Ca2MgCu3As4 (P-4m2, No. 115) | mBEEF | average DOS within approximately ±0.4 eV of the Fermi level: 0.125 states/eV per atom
BaNb4O6 (P4/mmm) | DFT-PBEsol | average DOS within approximately ±0.4 eV of the Fermi level: 0.270 states/eV per atom